Calculated properties

Compound & Space group & Theory & Magnetization M [μB/atom] \\
\hline
trigonal PuCrMgO6 & P-31c & r2SCAN+U & 0.44 \\
tetragonal Cu2Fe & I4/mmm & r2SCAN & 0.96 \\
monoclinic CsEuN3H6 & C2/c & r2SCAN & 0.63 \\
triclinic W2TiAlO8 & P-1 & r2SCAN+U & 0.00 \\
Co3In2O8 & C2/m & r2SCAN+U & 0.08 \\
monoclinic Ru5CoNb4 & C2/m & r2SCAN & 0.19 \\
monoclinic Fe4GeAs3 & Pm & r2SCAN & 0.00 \\
K2WBr4F2 & C2/m & r2SCAN+U+rVV10 & 0.00 \\
Sr2NiAgN & P4/mmm & r2SCAN & 0.07 \\
tetragonal ZrHfSc2O & P4/mmm & r2SCAN & 0.00 \\
AcMn2O6 & P-31m & r2SCAN+U & 0.56 \\
Ra2ScNpO6 & Fm-3m & r2SCAN+U & 0.00 \\
triclinic RbRuHF6 & P1 & r2SCAN & 0.00 \\
Rb4IrO4 & I4/m & r2SCAN & 0.00 \\
Rb3Ag2VBr9 & P-3m1 & r2SCAN+U+rVV10 & 0.20 \\
monoclinic NpCrCl6 & C2/m & r2SCAN+U+rVV10 & 0.88 \\